Computed values

[r²SCAN+U] NiGa2O4 (R3m): net magnetization = 0.0 μB per atom
[DFT-r2SCAN] Pt3Li4Si (No. 155): plasma frequency ω_p = 3.07 eV, Fermi velocity v_F (rms) = 4.26 ×10⁵ m/s, product of resistivity and mean free path = 25.7 ×10⁻¹⁶ Ω m², min. plasma freq. = 3.06 eV, ħω_p (max) = 3.09 eV, ρ × λ (best axis) = 23.8 ×10⁻¹⁶ Ω m²
[r²SCAN+U] Mn2CaF6 (No. 136): compression modulus = 86 GPa
[r²SCAN+U] CsFePO4 (P21): electron occupation of the 5p subshell per cesium atom = 6.0, centroid of the occupied Cs 5p PDOS (E_VBM = 0) = -8.06 eV, electron occupation of the 3d subshell per iron atom = 6.2, centroid of the occupied Fe 3d PDOS (E_VBM = 0) = -3.43 eV, electron occupation of the 3p subshell per phosphorus atom = 1.1, centroid of the occupied P 3p PDOS (E_VBM = 0) = -6.59 eV
[r²SCAN+rVV10] CrSbSe4 (No. 12): average Bader volume per Cr atom = 10.6 Å3, average Bader volume per Sb atom = 18.0 Å3, average Bader volume per Se atom = 28.7 Å3
[DFT-r2SCAN] Zr4TaAl3 (I4/mcm): magnitude of the Ta quadrupole coupling constant = 1099 MHz, Ta NQR frequency ν_NQR (highest line) = 235 MHz
[DFT-r2SCAN] Zn2AuAg2Cu2 (No. 12): plasma frequency ω_p = 8.01 eV, Fermi velocity v_F (rms) = 12.3 ×10⁵ m/s, product of resistivity and mean free path = 9.73 ×10⁻¹⁶ Ω m², min. plasma freq. = 7.29 eV, ħω_p (max) = 8.82 eV, ρ × λ (best axis) = 8.16 ×10⁻¹⁶ Ω m²
[r²SCAN+rVV10] Cs2MnPu2Se6 (C2/m): μ_0M_s = 0.42 T
[r²SCAN+U] MoFeLaCaO6 (No. 7): cell volume per atom = 12 Å^3/atom
[DFT-r2SCAN] Ir3Te4Se2 (No. 12): plasma frequency ω_p = 1.80 eV, Fermi velocity v_F (rms) = 4.02 ×10⁵ m/s, product of resistivity and mean free path = 64.5 ×10⁻¹⁶ Ω m², min. plasma freq. = 1.04 eV, ħω_p (max) = 2.33 eV, ρ × λ (best axis) = 39.2 ×10⁻¹⁶ Ω m²
[DFT-r2SCAN] ZnRh2Sr (No. 166): DOS at E_F = 0.64 per eV per atom
[DFT-r2SCAN] Sn3Hf5O (No. 193): imaginary dielectric function ε_2 (interband only) at 0.5 eV = 56, imaginary dielectric function ε_2 (interband only) at 0.75 eV = 32, imaginary dielectric function ε_2 (interband only) at 1 eV = 22, imaginary dielectric function ε_2 (interband only) at 1.25 eV = 20, imaginary dielectric function ε_2 (interband only) at 1.5 eV = 17, imaginary dielectric function ε_2 (interband only) at 2 eV = 20